ZnFeS2(112) surface (No. 115) by r²SCAN -> surface energy 0.53 J/m²
Li5Al3B2Te10 (No. 122) by B3LYP -> V/N 28.4 Å^3/atom
NaAlSn5 (No. 4) by AMSET without the carriers' screening of phonons (r2SCAN's bands fitted to HSE06's, with spin-orbit coupling) -> p-type Seebeck coefficient S (10¹⁹ cm⁻³, 900 K, AMSET) 379 μV K⁻¹, polar optical phonon scattering rate of holes in the pure crystal at 900 K 52.9 per ps
Rb4Ga4Ge19 (P-43n) by r²SCAN -> rigidity modulus 46 GPa, Young's modulus E 109 GPa
Rb2Pd3Te4 (No. 69) by HSE -> heat of formation -0.81 eV/atom
TeSeO4 (No. 46) by HSEsol -> calculated minimum direct band gap 4.37 eV, calculated band gap in the presence of spin-orbit coupling 4.08 eV, theoretical density 4.89 g/cc, energy above the convex hull of competing phases -17 meV per atom [measured: TeSeO4 (Cc): density = 4.927 g/cm³ (X-ray diffraction)]
Hf5Ge3N (P63/mcm) by Meep, on r2SCAN -> wire grid polarizer contrast ratio at 365 nm 35.0 dB, optical transmission through the wire-grid polarizer (WGP) at 365 nm 64 %
SmY3O6 (No. 206) by r²SCAN -> bulk modulus 148 GPa
W3Si4O8S6 (No. 189) by DD-r2SCANH with spin-orbit coupling -> offset of the lowest direct gap above the band gap computed with DD-r²SCANH 0.27 eV
NaMn2FeO6 (No. 12) by r2SCAN+U -> theoretical density 3.85 g/cc, energy above the convex hull of competing phases 17 meV per atom
K2MgSiTe4 (No. 121) by DD-r2SCANH with spin-orbit coupling -> calculated electronic band gap 2.32 eV
Cu3PS4 (No. 31) by r2SCAN+rVV10 -> theoretical density 4.29 g/cc, energy above the convex hull of competing phases -70 meV per atom, cohesive energy Ec 3.91 eV/atom
Ag2CdGeTe4 (No. 82), temperature: 300, bands: hse06, carriers: electrons, doping: 19 by r2SCAN's bands fitted to HSE06's (with spin-orbit coupling) -> electronic band gap used (HSE06 hybrid functional, spin-orbit effects included) 0.75 eV
SrNb3O8 (No. 38) by r²SCAN -> magnetization M 0.00 μB/atom
V2O5 (No. 12), wavelength: 248, thickness: 2000, diameter: 80, bias: 5, gap: HSE06, bands: semilocal by HSE06, without spin-orbit coupling -> calculated photodiode Eg 3.14 eV
VO (No. 194) by HSEsol -> magnetization M 0.00 μB/atom
TaRe3C2 (No. 187) by r²SCAN -> V/N 12.0 Å^3/atom
YScMg2 (No. 166) by r²SCAN (remark: the magnetic order is undecided) -> largest atomic magnetic moment 0.23 Bohr magnetons, saturation magnetisation μ_0M_s 0.00 T, absolute value of the spin polarization at EF 0.00 %, energy change from FM to the most stable non-FM ordering -1 meV per magnetic atom
LuMo2O6 (No. 33) by r2SCAN+U -> bulk modulus 187 GPa
Ag3In8Ga (I4/mmm) by r²SCAN -> hyperbolic bandwidth 0.00 eV, chroma in the L*a*b* color space 1, L* 93, a* -1, b* (yellowness/blueness) 1, lowest of the three principal plasma energies 6.58 eV
Mg2CdTe3 (No. 156), start: r²SCAN by GW (G0W0 from r2SCAN) -> calculated electronic band gap 2.88 eV
Ti3Cr4C7 (R-3m) by GGA-PBEsol -> rigidity modulus 204 GPa, Young's modulus E 504 GPa
AgTi6Nb3O20 (No. 5) by HSE -> optical permittivity ε_opt 5.13, minimum optical phonon frequency at q = 0 -60 cm^-1, highest Γ-point phonon frequency including LO–TO splitting 904 cm^-1
TlSe-type TlInS2 (I4/mcm) by r2SCAN+rVV10 -> bulk modulus 35 GPa
Mg2Pt (No. 180) by r²SCAN -> V/N 16.8 Å^3/atom
Cu2Pt4SiB2S10 (Pmna), (100) surface by r²SCAN -> surface energy 0.78 J/m²
NiSb2 (Pnnm) by r²SCAN -> magnetization M 0.00 μB/atom
Ba2MgIrO6 (Fm-3m) by r²SCAN -> magnetization M 0.00 μB/atom
Na3Mg3Sc3TeSe8(001) surface (No. 8) by r²SCAN (remark: may be polar) -> surface energy 1.04 J/m²
AgBiOS (P4/nmm) by r2SCAN+rVV10 with the gap of HSE06, with independent particles -> 248 nm k value of the film 1.77, film refractive index at 248 nm 3.28
Sc5N4 (R-3m) by r²SCAN -> V/N 12.9 Å^3/atom
AlNb3O6 (No. 182) by HSE (remark: without LO-TO splitting) -> highest phonon wavenumber at q = 0 (without LO–TO splitting) 761 cm^-1